Calculated properties

Formula; Space group; Theory; Atomic volume [Å^3/atom]
Ca2Pt2AsP; Pmc21; r2SCAN; 20.5
Nb3Rh3Pd2; Immm; r2SCAN; 15.3